Compound & System & Functional & Remark & Initial-state Sn 3d core-level binding-energy shift relative to the perfect crystal, averaged over 4 atoms 2.3 Å from the defect center [eV] & Initial-state Sn 3d core-level binding-energy shift relative to the perfect crystal, averaged over 3 atoms 4.3 Å from the defect center [eV] \\
\hline
alpha-SnO & (V_{O}–H_{i}) defect complex, q = +1 & DFT-r2SCAN & such values missed their lab check, which had only other elements; the H fills the vacancy & 0.33 & 0.10 \\